Task: estimate the DFT (PBEsol) result for Al4PdSi (I41/amd).
Answer: formation enthalpy -0.33 eV atom⁻¹

Q: What does HSE06 hybrid DFT give for CaMgGe2Al (I-4m2) (remark: doubtful: it includes the strain energy of another functional's geometry)?
A: The formation enthalpy is -0.36 eV atom⁻¹.